formula & space group & functional & remark & E$_{mix}$ (ref. ScAsS$_{4}$ and AlAsS$_{4}$, both I$\bar{4}$) [meV atom⁻¹] \\
\hline
Al3 As4 S16 Sc1 & I$\bar{4}$, no. 82 & r2SCAN+D3(BJ)-ATM & doubtful: the cell and its end members may not have kept one structure & 4.960 \\